Calculated properties

crystal & case & method & result \\
\hline
SiH$_3$/Co(0001), clean surface & 1.19 intact molecules per nm² & r²SCAN+rVV10 & shortest bond from adsorbate Si to surface Co 2.25 Å; shortest bond from adsorbate H to surface Co 1.63 Å; largest change in Si-H bond length on adsorption 0.206 Å \\
SiHCl$_2$ adsorbed on the Si-terminated CoSi$_2$(111) surface & - & rev-vdW-DF2 & shortest bond from adsorbate Si to surface Co 2.31 Å; shortest bond from adsorbate Si to surface Si 2.86 Å; Cl-Si bond length within the adsorbate 2.11 Å; Si-H bond length within the adsorbate 1.50 Å \\